DFT results

1. formation of the Al(OH2)⁺/H⁻ ion pair in electron collisions with free AlH(OH2) molecules: ωB97M-V//ωB97X-D3(BJ) (remark: not checked against measurements; a structure keeps a stray imaginary mode) thermochemical threshold energy at 0 K 7.23 eV
2. gaseous SrCp, name: (cyclopentadienyl)strontium: ωB97M-V//ωB97X-D3(BJ) Sr 5s share of the extra electron's orbital in the relaxed anion 87 %, share of the extra electron's orbital in the relaxed anion that lies outside the free atoms' occupied shells 11 %, root-mean-square radius of the extra electron's orbital in the relaxed anion 3.1 Å